Calculated properties

Within DFT (r2SCAN), Cs2GeAs2 in Ibam is found to have an E_f of -0.6 eV per atom. Within DFT (r2SCAN), OsBeSi in Fdd2 is found to have an E_f of -0.5 eV per atom. Within hybrid DFT (HSE06), Mg₂ScTaO₆ in R3 is found to have an E_f of -3.1 eV per atom. Within DFT (r2SCAN), Ba6Sc2Te3O18 in Immm is found to have an E_f of -2.6 eV per atom. Within r2SCAN+rVV10, HgCd₂TeSe₂ in Cc is found to have an E_f of -0.5 eV per atom. ZnB₂O₄ in I4̄ was studied in r2SCAN+U, where its E_f equals -2.4 eV per atom. CoNi₂N in Cmmm was studied in DFT (r2SCAN), where its E_f equals 0.1 eV per atom. AmF₂ in Pnma was studied in DFT (r2SCAN), where its E_f equals -3.8 eV per atom. Within r2SCAN+rVV10, BaCd₄Al₁₂TeSe₈S₁₂ in Fmm2 is found to have an E_f of -1.1 eV per atom. RbHfON in P4/nmm was studied in r2SCAN+rVV10, where its E_f equals -2.2 eV per atom. TaRu3 in P-6m2 was studied in DFT (r2SCAN), where its E_f equals 0.0 eV per atom. Within DFT (r2SCAN), Ba₂Sc₈Mg₆Zr₈PdC₁₁ in R3̄m is found to have an E_f of -0.6 eV per atom. Within DFT (r2SCAN), Hf3C in R-3m is found to have an E_f of -0.5 eV per atom. SrNd₂Al₂O₇ in I4/mmm was studied in hybrid DFT (HSE06), where its E_f equals -3.3 eV per atom. Within r2SCAN+rVV10, Bi2ScO4I in P4/mmm is found to have an E_f of -2.0 eV per atom. La₃Ir₂Cu in Pnma was studied in DFT (r2SCAN), where its E_f equals -0.6 eV per atom.